First-principles data

WC gives a freestanding sheet of MoTaTe3Se (remark: doubtful: it includes the strain energy of another functional's geometry) an alloy formation energy referenced to the corresponding TaMoTe4 and TaMoSe4 sheets of 17.98 meV atom⁻¹. PBEsol gives a freestanding sheet of MoTaTe2Se2 an alloy formation energy referenced to the corresponding TaMoTe4 and TaMoSe4 sheets of 0.421 meV atom⁻¹.